Fe2NaO4 in P-1, no. 2 was studied in HSE06 hybrid DFT, where its electronic band gap at the HSE06 level equals 2.17 eV.